Calculated properties

gas-phase ligand-exchange reaction RhCl(PF3)2 + Si2H6 → RhH(PF3)2 + SiH3SiH2Cl by ωB97X-D3(BJ) -> r_Rh–H (new bond in product 1) 1.63 Å, BO_Mayer(Rh–H) of the new bond in product 1 0.71, first product's Hirshfeld charge on rhodium 0.07 e, Si-Cl distance (new bond, second product) 2.06 Å, BO_Mayer(Si–Cl) of the new bond in product 2 1.11, partial atomic charge (Hirshfeld) of the reaction-center Si in product 2 0.25 e
(10$\bar{1}$0)-oriented β-phase Si$_3$N$_4$ with 3 F in place of each of 1.5 N atoms per nm² of its originally bare surface, surface area of 1.32 nm² per cell by r²SCAN+rVV10 (remark: a rebuilt layer, which a real surface needn't reach) -> change in the vacuum level from the unmodified surface, with potentials aligned deep in the slab 0.39 eV